Computed values

| compound | case | method | remark | isotropic ⁶⁷Zn hyperfine coupling a [MHz] | axial ⁶⁷Zn hyperfine coupling b (A∥ = a + 2b) [MHz] |
|---|---|---|---|---|---|
| zincite (zinc oxide) | Al at the Zn position adjacent to Cu at the Zn position, charge +1, spin 1/2, about Cs symmetry, nucleus: Zn with 4 O at 1.97 to 1.99 Å, 3.18 Å from the atom with the most spin, mean of 2 alike | DD-PBE0 on HSE06 geometries | the isotropic part lacks core polarization | -1.66 | -0.20 |